First-principles data

Formula, Symmetry, System, Method, Remark, Result
orthorhombic Cd₇SSe₆, Imm2, -, PBE+D3(BJ), -, directionally averaged hole effective mass (harmonic mean) 0.193 mₑ
tetragonal NaBa₄Bi₃O, I4/mcm, +3% [001] uniaxial strain, DFT-PBEsol, doubtful: the gap is so narrow that the bands may be inverted, directionally averaged hole effective mass (harmonic mean) 0.548 mₑ
tetragonal MgSnO₂, P4mm, at 6 GPa, PBE+D3(BJ), -, directionally averaged hole effective mass (harmonic mean) 0.539 mₑ
rhombohedral Os₄GeSi₃, R3, -, DFT (LDA), -, directionally averaged hole effective mass (harmonic mean) 1.117 mₑ
monoclinic Sn₂Ge₂SSe₃, Pm, (001)-plane biaxial strain: +3%, optB88-vdW, -, directionally averaged hole effective mass (harmonic mean) 0.546 mₑ
trigonal Mg₃SeTe₂, P3m1, -, DFT (LDA), -, directionally averaged hole effective mass (harmonic mean) 0.425 mₑ; Hill-averaged shear modulus G_H 13.39 GPa; isotropic Young's modulus in the Voigt–Reuss–Hill (VRH) scheme 36.29 GPa; single-crystal elastic constant C11 63.52 GPa; single-crystal elastic constant C12 32.80 GPa
tetragonal Ba₂ZrPbO₆, P4/mmm, (110)-plane biaxial strain: -1%, DFT-PBE, doubtful, directionally averaged hole effective mass (harmonic mean) 1.190 mₑ
orthorhombic MoW₃S₈, Imm2, (010)-plane biaxial strain: -1%, r²SCAN+rVV10, -, directionally averaged hole effective mass (harmonic mean) 0.736 mₑ; energy difference ΔE with respect to the unstrained lattice 3.638 meV per atom; half-trace of the in-plane stress tensor (compression negative) -3.181 GPa